First-principles data

Compound; Symmetry; System; Theory; Remark; Result
BaSnZnSb2; Cc; neutral Ba vacancy, 30-atom cell, from the pure elements; optB88-vdW; doubtful: it includes the strain energy of another functional's geometry; formation energy 3.03 eV
Bi2Sn3As6; Cm; Al substituting for Sn (site 3 of 3), 1 in 9; r²SCAN; doubtful: this method may have relaxed the cell to another structure than the given one; ΔE_sub -0.03 eV
Zn2SiO4; I-42d; Ni dopant on a Zn site (Ni_Zn), 1/8 substitution; r2SCAN+rVV10; -; "net μ_spin per cell 2 Bohr magnetons; maximum site-projected spin moment 1.666 Bohr magnetons"
Hf2ZrCo3; P4/mmm; -; PBEsol; -; volume per atom 15.2 Å3/atom